Computed values

an O vacancy near the interface of amorphous HfO2 on amorphous InGa3Zn2O8, 6.3 Å into the amorphous InGa3Zn2O8 from interface 2, at a site bonded to 3 Ga + 1 Zn by TASK (remark: one site in one model; a nearby site is lower; a lower state of another sort isn't counted; a lower structure may be missing; the same calculation in HSE06 missed its lab check) → transition level above valence band of amorphous InGa3Zn2O8 (+2/0) 1.28 eV
(10-14)-oriented MgCl2 surface, reaction Mg* + 2 Cl* + TMEDA(g) → Mg vacancy + MgCl2(TMEDA)(g) (TMEDA = tetramethylethylenediamine) at a top Mg atom (originally bonded to 5 Cl), 1.56 nm² cell by rev-vdW-DF2//r2SCAN+rVV10 (remark: not checked against measurements) → overall reaction energy per atom removed 0.89 eV
amorphous oxide of In and Ga in the atomic ratio 1:5, O atom (neighbours Ga at 1.81 Å (which has 4 O), In at 2.13 Å (5 O), In at 2.13 Å (6 O); 2.44 Å from the defect) at interstitial H (charge 0; as H on metal; nearest metals Ga at 2.2 Å, In at 2.8 Å, Ga at 2.8 Å, Ga at 3.0 Å and Ga at 3.1 Å) by HSE06 on r2SCAN geometries (remark: a learned potential made the glass; the structure isn't a minimum in HSE06; this form is never the stable one in HSE06) → net s spin on the atom (in its PAW sphere) 0.004 electrons, net p spin on the atom (in its PAW sphere) 0.069 electrons
interstitial hydrogen in amorphous indium gallium zinc oxide (In:Ga:Zn = 2:1:2), 161-atom sample no. 5 by DD-PBE0 (remark: a learned potential made the glass; not checked against measurements) → transition level below conduction band (+1/-1, between each charge's most stable site, counting only the hydride at -1) -0.60 eV, transition level below conduction band (+1/-1, between each charge's most stable site) -0.54 eV
clean m-ZrO2(-111), C atom (in C5H7O2; bonded to 3 H and C; one of 2 alike) of reacted acetylacetone (enol) (split into C5H7O2 (on Zr) and H (on O)), coverage 0.75 per nm² by r2SCAN+rVV10 (remark: other products may be lower) → shortest bond length C-H 1.09 Å, longest bond length C-H 1.10 Å, bond length C-C 1.50 Å, height above the adsorbate-free surface's top heavy atom 2.3 Å
zero-bias MIM junction of FE Hf0.5Zr0.5O2(001) (Pca2_1) with Mo(110) on both sides, 8 cation planes thick, ordered alloy, bcc Mo strained to fit the film, abrupt single-domain model, polarization counted from cubic fluorite, with 1/2 O added for each outermost cation at its top interface, polarized toward the top interface, planes counted from the interface that the polarization points away from by r2SCAN+rVV10 (remark: not checked against measurements) → density of states at the Fermi level in cation plane 7 0.0062 per eV per cation, density of states at the Fermi level in cation plane 8 0.11 per eV per cation
anatase polymorph of TiO2 with substitution of 1 Ti by La and 1 O by Cl in every 8 formula units, lowest arrangement found, stress-free, space group Cm by DFT (PBEsol) (remark: not checked against measurements; the anatase cell is partly reconstructed; its symmetry isn't settled) → lowest zone-center optical phonon (24-atom cell, no LO-TO splitting) 20 cm-1, highest zone-center optical phonon (24-atom cell, no LO-TO splitting) 851 cm-1
pristine Ru(0001), Cl atom (bonded to 3 Ru of the surface; one of 2 alike) of the adsorbed product of the step MoCl4* → MoCl3* + Cl* (earlier: MoCl5 dissociates at its bond to Cl), coverage 0.99 per nm² by PBEsol ΔSCF on r2SCAN+rVV10 geometries (remark: not checked against measurements; the product may have lower forms) → core-level Cl 2p3/2 binding-energy shift (relative to Cl bonded to H in gaseous HCl, after adding the adsorbate-free surface's work function) -3.34 eV
otherwise H-saturated Si(110), reaction SiH3CH3(g) → SiH2CH3* + H* (dissociative adsorption) at two top atoms that surface each other across a trough (bare Si and bare Si), 1.25 nm² cell by HSE06-D3(BJ)//r2SCAN+rVV10 (remark: not checked against measurements) → adsorption energy before reaction (negative if bound) -0.40 eV, reaction energy (from the separated reactants to the product) -2.57 eV
solid lead 2,4-pentanedionate (Pb(C5H7O2)2), molecular crystal, space group P21/c, 4 formula units per primitive cell by r2SCAN-D4//rev-vdW-DF2 (remark: the same calculation in rev-vdW-DF2 missed its lab check on differences between like compounds; melting and decomposition are ignored; this method overstates metal-organics' vapor pressures, on average over tenfold) → log10 of the vapor pressure in Pa (25 °C) -3.1, log10 of the vapor pressure in Pa (100 °C) 1.0, log10 of the vapor pressure in Pa (150 °C) 2.9, log10 of the vapor pressure in Pa (200 °C) 4.4, sublimation temperature at a vapor pressure of 1 Torr 402 K
gaseous SiPh(OMe)3, name: trimethoxy(phenyl)silane by ωB97M-V//ωB97X-D3(BJ) → change in the cation's energy on relaxing from the neutral's geometry -0.36 eV
α-aluminum(III) oxide (R-3c, No. 167), diffusion of interstitial In, path: the lowest for long-range travel along one line, charge +1 by DFT (r2SCAN) (remark: a rival form or path lies close; not checked against measurements) → lowest principal value of the saddle's elastic dipole less the ground state's orientation average (positive if it expands the crystal) -12.8 eV, middle principal value of the saddle's elastic dipole less the ground state's orientation average (positive if it expands the crystal) 4.4 eV, highest principal value of the saddle's elastic dipole less the ground state's orientation average (positive if it expands the crystal) 22.7 eV